Mo(110) with one threefold-site O atom per two top-layer Mo atoms (2×1 periodicity), surface O atom (bonded to 3 Mo, and to Si of the adsorbate; 0.3 Å above the adsorbate-free surface's top heavy atom) beside reacted SiHMe3 (split into C3H9Si (on O) and H (on Mo)), surface coverage 0.89 nm⁻² by r2SCAN+rVV10 (remark: other products may be lower) => shortest O–Mo bond 2.12 Å, maximum O–Mo bond length 2.25 Å, O–Si bond length to the adsorbate 1.71 Å
β-silicon nitride, La_Si, defect charge -1, off-center La resembling an interstitial next to a vacancy, scattering by free carriers excluded, 1e20 defects per cm³, mean over crystal directions by HSE06 (partly with r2SCAN force constants) + T-matrix and Boltzmann transport (remark: the same calculation in r2SCAN missed its lab check on dopants that give free carriers; the defect's scattering is probably a little low; this method makes the pure crystal's conductivity far too high) => κ_lat at 300 K with the defect modeled as a pure force-constant perturbation 74.2 W/m·K
gas-phase abstraction Ni(EtCp)2 + H → Ni(cyclo[C(CH2CH2)CHCHCHCH])(EtCp) + H2 by transition-state theory with Eckart tunneling on ωB97M-V//ωB97X-D3(BJ) (remark: not checked against measurements; spin-contaminated; part of the path wasn't followed, so the barrier may be higher) => log10 rate constant (cm3 molecule-1 s-1, 100 °C, high-P limit) -16.8, log10 rate constant (cm3 molecule-1 s-1, 200 °C, high-P limit) -15.6, log10 rate constant (cm3 molecule-1 s-1, 300 °C, high-P limit) -14.8, log10 rate constant (cm3 molecule-1 s-1, 400 °C, high-P limit) -14.2
alpha-quartz silica [P3₂21], Hᵢ–Hf_Si complex, charge +1, C1 symmetry, local vibrational mode: the only one found about its light atoms, mainly a stretch of O-H by HSE06 at r2SCAN's lattice (remark: further local modes may be missing; rough, as the stretch pulls hard on its neighbours) => harm. freq. 3297 cm^-1